Computed values

At the HSE level, an interstitial H defect in the near-interface region of a HfO₂/SiO₂/Si₀.₅Ge₀.₅(001) stack with the Si₀.₅Ge₀.₅ strained to match Si (0.6 Å into the amorphous SiO2 from interface 1, the upper (001) face of Si0.5Ge0.5 against SiO2, bonded to 1 Ge + 1 Si at charge +1, bonded to 1 Si at charge -1) (remark: one site in one model; its rebonding leaves an atom further out short of a bond; this method missed its lab check) shows an optical (vertical) defect level for charge 0 → -1, referenced to the valence band edge of Si₀.₅Ge₀.₅ of 0.73 eV, a relaxation energy after the vertical transition from charge 0 to -1 of 0.36 eV and an offset ΔQ of the potential energy minima in the configuration coordinate diagram, 0/-1 of 4.4 amu^½ Å.
According to HSE, a vacant Si site near the interface between a pseudomorphic Si₀.₅Ge₀.₅ layer and its Si(001) substrate (7.5 Å into the Si from interface 1, at a site bonded to 4 Si) (remark: one site in one model; this method missed its lab check) has an optical (vertical) defect level for charge 0 → -1, referenced to the valence band edge of Si₀.₅Ge₀.₅ of 0.45 eV, a relaxation energy after the vertical transition from charge 0 to -1 of 0.23 eV, an optical (vertical) defect level for charge -1 → 0, referenced to the valence band edge of Si₀.₅Ge₀.₅ of 0.07 eV, a relaxation energy after the vertical transition from charge -1 to 0 of 0.15 eV and an offset ΔQ of the potential energy minima in the configuration coordinate diagram, 0/-1 of 3.6 amu^½ Å.